Formula, Symmetry, Case, Theory, Result
Lu4Ta12O35S, "P1, no. 1", -, r2SCANh, magnetic moment per atom 0.00 μB/atom
Rb2Zn3Se4, "Ibam, no. 72", "ion: Zn, by: vacancy, directions: 1", "HSE06 (on a learned potential's structures, which DFT didn't relax again where its forces were small, with any size correction from that potential's own relaxations, and in HSE06's lattice)", Zn vacancy migration barrier along the lowest-energy path (HSE06) 0.43 eV
Ni3ZnC, "Pm-3m, no. 221", -, r2SCAN meta-GGA, magnetic moment per atom 0.00 μB/atom
HfTi6S14, "R-3, no. 148", (0001)-oriented surface, r2SCAN+rVV10, surface formation energy 0.11 J m-2
BaSrAsF, "P-1, no. 2", -, r2SCAN meta-GGA, magnetic moment per atom 0.00 μB/atom
WMo, Cmme, -, GGA-PBEsol, ΔHf 0.00 eV per atom
Ba4AgMo5O20, "P-1, no. 2", -, r2SCAN+U, ΔHf -2.37 eV per atom
LaAc2GaN3, "P2_1, no. 4", -, r2SCAN meta-GGA, calculated energy band gap 0.00 eV
CsTi3SnBi3, R-3m, -, r2SCAN+rVV10, ΔHf -0.41 eV per atom
InO(NO3), Aem2, (100) surface, r2SCAN+rVV10, IE (semilocal DFT) 8.83 eV; CBM depth below vacuum (semi-local functional) 6.71 eV
Ba26LaO27, Fm-3m, -, r2SCAN meta-GGA, bulk modulus K 77 GPa
ZnRe2N4, "Imm2, no. 44", -, HSE06 hybrid DFT, calculated smallest direct gap 2.41 eV; calculated energy gap including spin-orbit interaction 0.60 eV